DFT results

Formula  Symmetry  Case  Theory  Remark  Result
amorphous CaMgSi2O6  -  one He atom, at one cell's bottleneck, in a ring of 2 Ca, 1 Mg, 1 Si and 4 O atoms, centred 1.98 Å from the nearest atom of the undisturbed glass, closest contact He to Ca 2.15 Å  PBE0-D3(BJ) on r2SCAN+rVV10 geometries  not checked against measurements; a learned potential made the glass  permeation activation energy EP (maximum along the most favorable pathway through the glass, measured from the free gas) 0.66 eV; migration energy Em (deepest site to the peak of the lowest-barrier path across the glass) 0.61 eV
zinc-blende gallium arsenide  F-43m, no. 216  platinum atom occupying a gallium lattice site, charge 0, spin 3/2, about Td symmetry, nucleus: As with 1 Pt at 2.44 Å and 3 Ga at 2.45 to 2.46 Å, 2.44 Å from the atom with the most spin, mean of 4 alike  HSE  the ground state is unsure  ⁷⁵As nuclear quadrupole coupling constant 24.7 MHz; ηQ 0.00; Voronoi atomic spin population ρ 0.256 electrons; s-projected spin magnetization within the atom's PAW sphere 0.010 electrons; atomic p spin population ρp (PAW sphere) 0.117 electrons; integrated d spin density inside the atomic PAW sphere 0.005 electrons
wurtzite aluminum nitride  P63mc, no. 186  defect pair of a zinc atom occupying an aluminum lattice site and a beryllium atom occupying an aluminum lattice site, most favourable atomic arrangement for each defect charge  HSE  the spin is unsure; not checked against measurements  relaxation volume of the defect with charge 0 2.2 Å^3; biaxial strain coefficient of the formation energy, (001) plane, tensile strain positive, charge state q = 0 -57 meV/%; dE_f/dε for uniaxial stress ∥ [100] (ε > 0 in tension, q = 0, min. over orientations) -21 meV/%; highest slope of formation energy vs. tensile strain among defect orientations, uniaxial stress along [100], charge 0 -18 meV/%
phosphosilicate glass with one P to eight Si (modelled as Si32P4O74)  -  one Kr atom, at one cell's bottleneck, in a ring of 9 Si, 1 P and 10 O atoms, centred 1.37 Å from the nearest atom of the undisturbed glass, closest contact Kr to O 2.73 Å, at the transition state  r2SCAN+rVV10  the glass is a bond-switching model  q_Bader(Kr) 0.02 e; max. glass-atom displacement 1.99 Å; strain energy E_strain of the host glass 0.97 eV
amorphous In-Zn oxide (In:Zn = 1:3)  -  Zn atom (bonded to 4 O; 3.27 Å from the defect) at an O vacancy (charge +2; the missing O was bonded to 4 Zn; nearest metals Zn at 1.8 Å, Zn at 1.9 Å, Zn at 2.0 Å, Zn at 2.1 Å and Zn at 3.0 Å)  LAK on r2SCAN geometries  such values missed their lab check; a learned potential made the glass; the sign means little, as η is near 1  ⁶⁷Zn C_Q -8.7 MHz
cleavage of the Si–O bond by aqueous F⁻ in the SiF3-OSiH3 cluster model of SiO2  -  4 additional explicit H₂O, etchant at 1 mol L⁻¹, associative reaction path  ωB97M-V/SMD//B3LYP-D4  this method missed its lab check  activation free energy at 25 °C (largest rise from the reactants or any earlier minimum) 33.9 kJ mol⁻¹; log10 of the per-bond transition state theory rate in s⁻¹ at 25 °C in 1 M etchant 6.9
SiC  P63mc  6H polytype, in shear on (0001) along [1-100], other stresses relaxed  RPBE  -  τ_true at shear strain γ = 1.4% 2.21 GPa; τ_true at shear strain γ = 3.5% 5.51 GPa; τ_true at shear strain γ = 7% 10.8 GPa; τ_true at shear strain γ = 10.5% 15.7 GPa; τ_true at shear strain γ = 14% 20.1 GPa; τ_true at shear strain γ = 17.5% 23.7 GPa
W monomer on Al(111) with a quarter of the first-layer atoms replaced by Pd  -  -  r2SCAN+rVV10  the adatom is metastable, as it's lower once it enters or rearranges the surface; the adatom is partly embedded, or the surface buckles under it; functionals disagree on its spin; the added element's arrangement is assumed  nearest Pd neighbor distance at the minimum-energy binding site 2.49 Å; adsorption height at the most stable site, measured from the clean surface's topmost atom 1.01 Å; adatom local spin magnetic moment, magnitude, by Hirshfeld analysis at the energetically most favorable site 1.26 Bohr magnetons